First-principles data

FrW₂O₆ (space group #141) by r2SCAN+U → W-projected spin moment magnitude from a calculation with spin-orbit coupling 0.23 μ_B, total spin magnetization with SOC 0.87 μB per formula unit
Ca2RhH5 (space group I4mm) by r²SCAN → r²SCAN bandgap excluding SOC 0.88 eV
Au2Ga3 (space group P-3m1) by r²SCAN → R at λ = 450 nm 79 %, R at λ = 550 nm 79 %, R at λ = 633 nm 82 %, R at λ = 650 nm 82 %
Rb₅KAu₆ (space group #71) by r²SCAN → Vzz(K) 0.21 ×10²¹ V/m², asymmetry parameter of the electric field gradient at K 0.34, modulus of the potassium nuclear quadrupole coupling e²Qq/h 0.300 MHz, highest-frequency K NQR line 0.153 MHz
LiCm₂RuO₆ (space group #14) by r²SCAN → Cm 6d orbital occupancy per atom 1.2, ε_6d − E_VBM (Cm, occupied states) -3.51 eV, Cm 5f orbital occupancy per atom 7.1, ε_5f − E_VBM (Cm, occupied states) -1.08 eV, occupation n_4d per Ru atom 5.6, Ru 4d-band center vs. VBM (occupied states) -4.19 eV
ThAs (space group Fm-3m) by r2SCAN+rVV10 → electronic density of states at the Fermi level N(EF) 0.64 per eV per atom
KBa₂LaF₈ (space group #119) by r2SCAN shifted to the HSE06 gap → photon energy at which the direct absorption coefficient reaches 1 μm⁻¹ 9.01 eV, calculated E_onset − Eg 0.13 eV, photon energy at which the direct absorption coefficient reaches 10 μm⁻¹ 9.12 eV, direct optical absorption coefficient α at λ = 589 nm 0.00 per μm, theoretical maximum power conversion efficiency of a 0.5 μm thick solar cell from direct absorption 0.0 %
SnP2O7 (space group P21/c) by r²SCAN → bulk elastic modulus 45 GPa
Sb4Se3SI4 (space group Pm) by r2SCAN+rVV10 → S 3p-band center vs. VBM (occupied states) -2.67 eV, occupation n_5p per I atom 5.3, I 5p-band center vs. VBM (occupied states) -1.66 eV
GdY₂Rh₂PdTl₃ (space group #38) by r²SCAN → PDOS(EF) of gadolinium 5d orbitals per eV per atom of Gd 0.65, PDOS(EF) of gadolinium 4f orbitals per eV per atom of Gd 0.044, PDOS(EF) of yttrium 4d orbitals per eV per atom of Y 0.63, PDOS(EF) of rhodium 4d orbitals per eV per atom of Rh 0.41, PDOS(EF) of palladium 4d orbitals per eV per atom of Pd 0.20, PDOS(EF) of thallium 6s orbitals per eV per atom of Tl 0.029
KAl₂Br₇ (space group #14) by r2SCAN+rVV10 → electron DOS mass mde 0.42 m₀, conduction band effective density of states Nc at 300 K 6.9e+18 cm^-3, energy separation to the next conduction band 0.61 eV, hole effective mass 7.4 m₀, valence band DOS mass 5.2 m₀, effective valence band density of states (300 K) 3e+20 cm^-3
LiSrYSe₃ (space group #12) by r2SCAN+rVV10 shifted to the HSE06 gap → principal refractive index at 589 nm (axis inclined 3° to c) 2.49, refractive index at 589 nm for light polarized along b 2.55, RI at 589 nm (almost normal to the bc plane) 2.56
LaYIrPd (space group #216) by r²SCAN → occupation n_5d per La atom 2.3, occupied La 5d band center relative to the Fermi level -2.89 eV, occupation n_4f per La atom 0.2, occupied La 4f band center relative to the Fermi level -2.41 eV, occupation n_4d per Y atom 1.9, occupied Y 4d band center relative to the Fermi level -2.70 eV
Nb₃Fe (space group #223) by r²SCAN → PDOS(EF) of niobium 4d orbitals per eV per atom of Nb 0.65, PDOS(EF) of iron 3d orbitals per eV per atom of Fe 0.71
CaLaAg2 (space group Fm-3m) by r²SCAN → ε2^inter(3 eV) 6.2, ε2^inter(5 eV) 7.1
Cu₄PtO₅ (space group #10) by r2SCAN+U → calculated energy gap 0.00 eV